First-principles data

Within transition-state theory on HSE06-D3(BJ)//r2SCAN+rVV10 with a CCSD(T) cluster correction, the etch step (*O)3SiCl + HCl(g) → (*O)2SiCl2 + *OH (HCl breaking the Si-O back bond) on α-cristobalite SiO2(101) with 4.9 single silanols per nm² (1.63 nm² cell) (remark: r2SCAN+rVV10 missed its lab check on barriers) is found to have a decadic logarithm of the barrier-crossing frequency per vacant site in s⁻¹ from the gas at 1 Torr and 25 °C of -26.0, a decadic logarithm of the barrier-crossing frequency per vacant site in s⁻¹ from the gas at 1 Torr and 250 °C of -14.0, a decadic logarithm of the barrier-crossing frequency per vacant site in s⁻¹ from the gas at 1 Torr and 600 °C of -7.5, a log base 10 of the per-second reaction rate constant of the adsorbed species at 25 °C of -21.3, a log base 10 of the per-second reaction rate constant of the adsorbed species at 250 °C of -7.1 and a log base 10 of the per-second reaction rate constant of the adsorbed species at 600 °C of 0.4. Within transition-state theory on r2SCAN+rVV10, the etch step (*Si)GeH2F + H2O(g) → *SiH + GeH2F(OH)(g) (H2O breaking the last Ge-Si back bond) on H-Si(111) surface with each top Si atom singly terminated (1.15 nm² supercell) (remark: this method missed its lab check on barriers) is found to have a decadic logarithm of the barrier-crossing frequency per vacant site in s⁻¹ from the gas at 1 Torr and 25 °C of -20.9, a decadic logarithm of the barrier-crossing frequency per vacant site in s⁻¹ from the gas at 1 Torr and 250 °C of -11.0, a decadic logarithm of the barrier-crossing frequency per vacant site in s⁻¹ from the gas at 1 Torr and 600 °C of -5.5, a log base 10 of the per-second reaction rate constant of the adsorbed species at 25 °C of -16.0, a log base 10 of the per-second reaction rate constant of the adsorbed species at 250 °C of -4.3 and a log base 10 of the per-second reaction rate constant of the adsorbed species at 600 °C of 2.0.